Simulation summary

| Crystal | Space group | Theory | Remark | net magnetic moment μ [μ_B/atom] | experimental value |
|---|---|---|---|---|---|
| Mg$_{5}$Te$_{4}$S | I-4m2 | r2SCAN+rVV10 | - | 0.0 | - |
| barium vanadium oxide BaVO$_{3}$ | I4/mcm | r2SCAN+U | - | 0.0 | - |
| Li2SiF6 | P321 | r²SCAN | - | 0.0 | - |
| CaSn$_{8}$ intermetallic | P6$_{3}$/mmc | r²SCAN | - | 0.0 | - |
| ZnAt$_{2}$ | P-3m1 | r²SCAN | - | 0.0 | - |
| Hg$_{4}$Se$_{3}$IF | P-43m | r2SCAN+rVV10 | - | 0.0 | - |
| NiAs-type chromium monotelluride | - | r²SCAN | - | 2.0 | saturation moment per atom = 1.25 μB |
| magnesium metaborate | I-4 | r²SCAN | - | 0.0 | - |
| NbMn$_{6}$Os$_{3}$ intermetallic | R32 | r²SCAN | - | 0.0 | - |
| copper hafnium oxide Cu$_{4}$HfO$_{4}$ | P-3m1 | r²SCAN | - | 0.0 | - |
| barium palladium aluminum oxide BaPdAl$_{2}$O$_{5}$ | Cmcm | r²SCAN | - | 0.0 | - |
| Nb3SbS6 | P6322 | r2SCAN+rVV10 | - | 0.0 | - |
| Co$_{2}$TeBr$_{2}$ | I-4m2 | r2SCAN+rVV10 | - | 0.0 | - |
| Cs$_{4}$TlAgMn$_{2}$Cl$_{12}$ | Cmmm | HSE | the magnetic order is undecided | 0.4 | - |
| Hf2TiO3 | P-62m | r2SCAN+rVV10 | - | 0.0 | - |
| Mn$_{2}$Pd$_{3}$ intermetallic | I4/mmm | r²SCAN | - | 0.0 | - |
| CoAl2 | Pnma | r²SCAN | the magnetic order is undecided | 0.1 | - |
| Be3Zn3P4 | Pmm2 | GGA-PBEsol | - | 0.0 | - |
| NaSrGeNbO$_{6}$ | R3 | r²SCAN | - | 0.0 | - |
| Fe3Ni3Sb4 | C2/m | r2SCAN+rVV10 | the magnetic order is undecided | 0.8 | - |
| thorium cadmium arsenide Th$_{3}$CdAs$_{2}$ | Cmcm | r2SCAN+rVV10 | - | 0.0 | - |
| Mg3Si4(BF4)6F16 | C2 | r²SCAN | - | 0.0 | - |
| copper tungsten oxide CuW$_{2}$O$_{6}$ | Immm | r²SCAN | - | 0.0 | - |
| tungsten germanide W$_{7}$Ge | Im-3m | r²SCAN | the magnetic order is undecided | 0.1 | - |